gaseous CClI2, name: chlorodiiodomethyl radical
functional: binary-encounter-Bethe (BEB) theory on G0W0 levels//ωB97X-D3(BJ)
remark: not checked against measurements
total cross section for ionization by electron impact at 70 eV: 16.1 Å²
total cross section for ionization by electron impact at 100 eV: 14.9 Å²
total cross section for ionization by electron impact at 200 eV: 11.0 Å²
total cross section for ionization by electron impact at 500 eV: 6.11 Å²
total cross section for ionization by electron impact at 1000 eV: 3.61 Å²

HfZrO4 [Pc], La on Hf's site next to a vacancy of O, polar orthorhombic phase, Hf and Zr in alternate (001) planes, charge -2, spin 1/2, on the O site with 2 Hf and 1 Zr at a mean 2.11 Å, about C1 symmetry, nucleus: La with 7 O at 2.33 to 2.89 Å, part of the defect, 3.53 Å from the atom with the most spin
functional: PBEsol on HSE06 geometries
remark: hardly checked against measurements for such a metal; the isotropic part lacks core polarization
¹³⁹La isotropic hyperfine coupling constant: -17.0 MHz
lanthanum-139 axial hyperfine parameter b (with A∥ = a + 2b): 6.74 MHz

an As dangling bond (backed by two Ga and one Al) near the interface of Al2O3 on As-terminated GaAs(001), 1.0 Å into the GaAs from interface 2, the lower As-terminated (001) face of GaAs against Al2O3, total charge 0, reaction: As-H + H2O → As-OH + H2
functional: RPBE
remark: one path at one site in one model; not checked against measurements
initial-state energy E<sub>IS</sub> referenced to the isolated neutral passivated dangling bond and H<sub>2</sub>O(g): 0.99 eV
product-state energy referenced to the isolated neutral passivated defect and gaseous H<sub>2</sub>O: 0.68 eV

β-Si3N4(0001) with 6.0 NH2 and 6.0 NH per nm², band of the Si-N stretch of NH bonded to Hf and Si (one mode per cell) at the reacting site after the step N-Hf(NH2)(NMe2)2* + NH3 → N-Hf(NH2)2(NMe2)* + HNMe2 (earlier: Hf(NMe2)4 binds at N-H and loses NMe2 as HNMe2, then NH3 replaces the grafted group's NMe2 with NH2, releasing HNMe2), 1.5 nm² cell
functional: rev-vdW-DF2
remark: the product may have lower forms
average interatomic distance in the bonds that stretch: 1.704 Å

θ-Al2O3 [C2/m], Mg on Al's site next to interstitial H, charge +1, spin 1/2, on the Al site with 6 O at a mean 1.93 Å, about C1 symmetry, nucleus: Mg with 6 O at 1.94 to 2.17 Å, part of the defect, 2.11 Å from the atom with the most spin
functional: HSE
remark: HSE06, which gave the structure, may spread the hole too far
magnesium-25 quadrupole coupling constant eQV_zz/h: -11.1 MHz
η<sub>Q</sub>: 0.63
Voronoi spin population of the atom: -0.004 electrons
N<sub>s</sub>↑ − N<sub>s</sub>↓ in the atom's PAW sphere: -0.001 electrons
local p-channel spin population (PAW-sphere projection): -0.001 electrons

rock-salt AlN co-doped with 16.7 at.% Be and 16.7 at.% Si (cation basis), zero external stress, random alloy modelled by one Al<sub>32</sub>Be<sub>8</sub>Si<sub>8</sub>N<sub>48</sub> SQS
functional: r2SCAN+rVV10
ECN of Al: 5.9
mean Al bond length: 1.998 Å
ECN of Si: 5.9
mean Si bond length: 1.910 Å
ECN of Be: 3.9
mean Be bond length: 1.847 Å

amorphous Ga-Zn oxide (Ga:Zn = 1:2), O atom (bonded to 2 Ga and 1 Zn; 3.78 Å from the defect) at interstitial H (charge +1; as a hydroxyl; nearest metals Zn at 2.3 Å, Zn at 2.4 Å, Ga at 2.5 Å, Zn at 2.8 Å and Zn at 3.0 Å)
functional: r²SCAN
remark: such values missed their lab check; a learned potential made the glass
C_Q (e²qQ/h) of ¹⁷O: 4.50 MHz
asymmetry parameter η of the electric field gradient tensor: 0.32

antipolar orthorhombic (Pbca) HfO2 with Y on 12.5% of the cation sites and compensating vacancies on 3.12% of the O sites, clamped to the polar phase's (111) plane at 0% biaxial strain, in its own lowest orientation, one quasi-random Hf28Y4O62 cell
functional: r²SCAN
remark: not checked against measurements
relative energy with respect to the ferroelectric Pca2_1 film: -4.6 meV per formula unit